DFT results

Au2Y (space group I4/mmm, no. 139) by RPBE + Boltzmann transport (remark: the same calculation in r2SCAN missed its lab check) => electron mean free path at 295 K, as ρλ over the phonon-limited resistivity (along a) 13.3 nm, electron mean free path at 295 K, as ρλ over the phonon-limited resistivity (along c) 14.5 nm, current-weighted electron mean free path at 295 K (along a) 14.4 nm, current-weighted electron mean free path at 295 K (along c) 15.2 nm
SiTa2 (space group I4/mcm, no. 140) by PBEsol + Boltzmann transport (remark: the same calculation in r2SCAN missed its lab check) => electron mean free path at 295 K, as ρλ over the phonon-limited resistivity (along a) 4.34 nm, electron mean free path at 295 K, as ρλ over the phonon-limited resistivity (along c) 5.21 nm, current-weighted electron mean free path at 295 K (along a) 4.93 nm, current-weighted electron mean free path at 295 K (along c) 6.03 nm
NTi by r2SCAN + Boltzmann transport (remark: this method missed its lab check; the mean free path is too short for Boltzmann transport to be reliable) => electron mean free path at 295 K, as ρλ over the phonon-limited resistivity 3.66 nm, current-weighted electron mean free path at 295 K 3.82 nm
D022 Pd3Ta (space group I4/mmm, no. 139) by RPBE + Boltzmann transport (remark: the same calculation in r2SCAN missed its lab check) => electron mean free path at 295 K, as ρλ over the phonon-limited resistivity (along a) 14.5 nm, electron mean free path at 295 K, as ρλ over the phonon-limited resistivity (along c) 13.4 nm, current-weighted electron mean free path at 295 K (along a) 15.2 nm, current-weighted electron mean free path at 295 K (along c) 15.1 nm
L10 AlTi by r2SCAN + Boltzmann transport (remark: this method missed its lab check) => electron mean free path at 295 K, as ρλ over the phonon-limited resistivity (along a) 6.07 nm, electron mean free path at 295 K, as ρλ over the phonon-limited resistivity (along c) 4.16 nm, current-weighted electron mean free path at 295 K (along a) 6.48 nm, current-weighted electron mean free path at 295 K (along c) 5.87 nm
B2 AlRu by PBEsol + Boltzmann transport (remark: the same calculation in r2SCAN missed its lab check) => electron mean free path at 295 K, as ρλ over the phonon-limited resistivity 8.57 nm, current-weighted electron mean free path at 295 K 9.15 nm
Al3Os2 (space group I4/mmm, no. 139) by PBEsol + Boltzmann transport (remark: the same calculation in r2SCAN missed its lab check) => electron mean free path at 295 K, as ρλ over the phonon-limited resistivity (along a) 11.3 nm, electron mean free path at 295 K, as ρλ over the phonon-limited resistivity (along c) 9.12 nm, current-weighted electron mean free path at 295 K (along a) 13.1 nm, current-weighted electron mean free path at 295 K (along c) 9.18 nm
Au2Ga2In (space group P6_3/mmc, no. 194) by RPBE + Boltzmann transport (remark: the same calculation in r2SCAN missed its lab check) => electron mean free path at 295 K, as ρλ over the phonon-limited resistivity (along a) 7.11 nm, electron mean free path at 295 K, as ρλ over the phonon-limited resistivity (along c) 5.42 nm, current-weighted electron mean free path at 295 K (along a) 7.52 nm, current-weighted electron mean free path at 295 K (along c) 6.34 nm
BTi (space group Pnma, no. 62) by PBEsol + Boltzmann transport (remark: the same calculation in r2SCAN missed its lab check) => electron mean free path at 295 K, as ρλ over the phonon-limited resistivity (along a) 7.65 nm, electron mean free path at 295 K, as ρλ over the phonon-limited resistivity (along b) 6.41 nm, electron mean free path at 295 K, as ρλ over the phonon-limited resistivity (along c) 7.48 nm, current-weighted electron mean free path at 295 K (along a) 7.72 nm, current-weighted electron mean free path at 295 K (along b) 7.22 nm, current-weighted electron mean free path at 295 K (along c) 7.71 nm
LiPd2Sn (space group Fm-3m, no. 225) by r2SCAN with spin–orbit coupling + Boltzmann transport (remark: the same calculation in r2SCAN missed its lab check; the phonons aren't converged; the lattice has imaginary phonons at 295 K in one or more functionals) => electron mean free path at 295 K, as ρλ over the phonon-limited resistivity 8.93 nm, current-weighted electron mean free path at 295 K 11.3 nm
CrB-type SiY (space group Cmcm, no. 63) by RPBE + Boltzmann transport (remark: the same calculation in r2SCAN missed its lab check) => electron mean free path at 295 K, as ρλ over the phonon-limited resistivity (along a) 7.74 nm, electron mean free path at 295 K, as ρλ over the phonon-limited resistivity (along b) 8.54 nm, electron mean free path at 295 K, as ρλ over the phonon-limited resistivity (along c) 6.79 nm, current-weighted electron mean free path at 295 K (along a) 7.83 nm, current-weighted electron mean free path at 295 K (along b) 8.83 nm, current-weighted electron mean free path at 295 K (along c) 7.42 nm
L21 Cu2InSc by RPBE + Boltzmann transport (remark: the same calculation in r2SCAN missed its lab check) => electron mean free path at 295 K, as ρλ over the phonon-limited resistivity 8.73 nm, current-weighted electron mean free path at 295 K 9.35 nm
rock-salt PZr by r2SCAN with spin–orbit coupling + Boltzmann transport (remark: the same calculation in r2SCAN missed its lab check; the mean free path is too short for Boltzmann transport to be reliable) => electron mean free path at 295 K, as ρλ over the phonon-limited resistivity 3.42 nm, current-weighted electron mean free path at 295 K 3.65 nm
NbS (space group P-6m2, no. 187) by r2SCAN with spin–orbit coupling + Boltzmann transport (remark: the same calculation in r2SCAN missed its lab check) => electron mean free path at 295 K, as ρλ over the phonon-limited resistivity (along a) 4.16 nm, electron mean free path at 295 K, as ρλ over the phonon-limited resistivity (along c) 4.87 nm, current-weighted electron mean free path at 295 K (along a) 4.43 nm, current-weighted electron mean free path at 295 K (along c) 5.13 nm